First-principles data

r²SCAN+rVV10 gives Ra3SnSi3Se (010) in Cc a valence band maximum below the vacuum level of 3.25 eV.